R3m InGaZnO$_{4}$ with W substituted for 6.25% of the Zn atoms (7.7×10²⁰ cm⁻³) (Ga and Zn in separate layers, periodic neutral dopants, undoped r2SCAN lattice, site symmetry 3m, no SOC) was studied in r²SCAN (remark: not checked against measurements), where its average energy of the lowest minority-spin W d-like level in the conduction band referenced to the VBM equals 4.34 eV, its lower edge of the lowest minority-spin W d band in the conduction band relative to the VBM equals 4.25 eV, its top of the lowest spin-minority W d-derived band in the CB, measured from the VBM equals 4.44 eV, its filling of the lowest minority-spin W d level in the conduction band equals 0.0 % and its percentage of the lowest minority-spin W d level in the conduction band residing on W equals 60 %.